Computed values

When Heusler AlCo$_2$Ta ((110) biaxial strain, ε = +2%) is calculated with MACE-MPA-0 (machine-learned potential), the cell volume per atom is 13.2 Å³ per atom.